We ran PBE on hexagonal-diamond Ge [P63/mmc] (at 1.5 GPa) (remark: doubtful: it includes the strain energy of another functional's geometry) and found that its enthalpy relative to the diamond structure is 15.59 meV/atom.